Q: What does r2SCAN+U fit to orders, mean field give for La4Fe3O12 (C2, monoclinic) (transition: Curie)?
A: The mean-field Curie temperature from energy mapping is 203 K.